r²SCAN+U gives IrPdMnO₆ (P3̄1c, #163) an incompressibility of 108 GPa. r²SCAN gives Zn₆PdHf₂ (P3̄m1, #164) a volume-specific absorption cross-section σ_abs/V of a small sphere in H₂O (400–700 nm) of 19 μm²/μm³ and a volume-specific absorption cross-section σ_abs/V of a small sphere in H₂O (700–1350 nm) of 4.6 μm²/μm³. r²SCAN gives AgPd₃Ba₆ (P2₁/m, #11) a formation enthalpy of -0.41 eV atom⁻¹. r²SCAN+rVV10 gives ULaCs₂Se₄ (P2/m, #10) an energy above the ground-state hull of 2 meV per atom, a cohesive energy (E_coh) of 4.68 eV atom⁻¹ and a crystal density of 5.70 g/cm^3. r²SCAN gives RuSc₂Ge₂ (P4/mbm, #127) a Drude plasma frequency of 3.25 eV, an rms Fermi velocity ⟨v_F²⟩^(1/2) of 4.17 ×10⁵ m/s, a figure of merit ρ0λ of 20.1 ×10⁻¹⁶ Ω m², a minimum plasma frequency of 2.25 eV, a maximum plasma frequency of 4.65 eV and a figure of merit ρλ along the optimal transport axis of 10.6 ×10⁻¹⁶ Ω m². r²SCAN gives TiVMoGa (F-43m) a Re εr at 633 nm wavelength of 6.8 and an imaginary part of the dielectric constant at a wavelength of 633 nm of 26. r²SCAN predicts that NbIr5Al4 (P4/mmm) has a Re εr at 633 nm wavelength of 2.0 and an imaginary part of the dielectric constant at a wavelength of 633 nm of 21. r²SCAN predicts that Al₃MnHf₃Si₂ (P6̄2m, #189) has a Vzz(Hf) of 8.13 ×10²¹ V/m², a η of the EFG at Hf of 0.66, a magnitude of CQ(Hf) of 662 MHz, a highest zero-field quadrupole resonance frequency of the Hf nuclei of 135 MHz, a Vzz(Mn) of -0.33 ×10²¹ V/m² and a η of the EFG at Mn of 0.92. r²SCAN shifted to the HSE06 gap gives MoNdBO₆ (P2₁/c, #14) (remark: 4f levels left out) an optical absorption edge at 1 μm⁻¹ (direct transitions only) of 5.30 eV, a calculated offset of the absorption onset above the band gap of 0.26 eV, an optical absorption edge at 10 μm⁻¹ (direct transitions only) of 5.47 eV, an absorption coefficient at 589 nm from direct transitions of 0.00 per μm and an ideal solar cell efficiency for a 0.5 μm thick absorber with direct absorption only of 0.0 %. r²SCAN gives Ti₂ScB₆ (P6/mmm, #191) a nearest-neighbour spacing d(B–B) of 1.73 Å, a dNN(Ti–B) of 2.42 Å and a dNN(Sc–B) of 2.44 Å. r²SCAN predicts that SnZnIrNi (F4̄3m, #216) has a volume-specific absorption cross-section σ_abs/V of a small sphere in H₂O (400–700 nm) of 20 μm²/μm³ and a volume-specific absorption cross-section σ_abs/V of a small sphere in H₂O (700–1350 nm) of 8.1 μm²/μm³. HSE predicts that NbCa₃N₃ (Cmcm, #63) has a calculated direct band gap of 1.20 eV and a calculated energy gap including spin-orbit interaction of 1.20 eV. r²SCAN gives Al₂InIr₃ (P4/mmm, #123) a dNN(Ir–Al) of 2.56 Å and a dNN(Ir–In) of 2.86 Å. r²SCAN gives SnInPt₆ (P4/mmm, #123) a volume-specific absorption cross-section σ_abs/V of a small sphere in H₂O (400–700 nm) of 11 μm²/μm³ and a volume-specific absorption cross-section σ_abs/V of a small sphere in H₂O (700–1350 nm) of 2.3 μm²/μm³. r²SCAN gives Ni3Ir2Cu (Fddd) an Ir magnetic moment of 0.40 Bohr magnetons and a Cu magnetic moment of 0.10 Bohr magnetons. r²SCAN gives PuMgK₂S₄ (P2/m, #10) a density-of-states mass of conduction electrons of 3.3 m_0, an effective conduction band density of states (300 K) of 1.5e+20 cm^-3, an energy separation to the next conduction band of the same spin of 0.04 eV, a separation between the spin-up and spin-down conduction band minima of 1.37 eV, a mh* of 1.1 m_0 and a mdh* of 1.7 m_0.